bare Si(100), with buckled dimers (p(2×2)), one impact of a neutral 25 eV Cl atom, incident along the normal, aimed at a point 0.1 Å from the highest Si atom, on a line that passes 0.10 Å from Si at the top and 1.82 Å from Si 1.4 Å below the top, slab at 0 K by PBEsol on r²SCAN geometries (remark: not checked against measurements; one trajectory, not a mean) -> lasting energy change (of the relaxed slab holding the Cl and whatever left it, at rest, over the untouched slab and the free projectile) 1.89 eV